Calculated properties

Crystal  Space group  Case  Theory  Density of states within about 0.4 eV of the Fermi level [states/eV per atom]
BaMg4Ge3  P4/mmm, tetragonal  neutral vacant Ge site (5-fold site), 32 atoms per supercell  BEEF-vdW  0.192
Y6BiSe5  C2/m  neutral B interstitial, 36-atom cell  r2SCAN+SOC  0.409
Ba3Sr2Al5Sn  P-6m2, hexagonal  neutral vacant Sr site, 33 atoms per supercell  r2SCAN  0.450
CaCuAs  I41md, tetragonal  neutral Cu-on-As antisite, 30 atoms per supercell  r2SCAN  0.293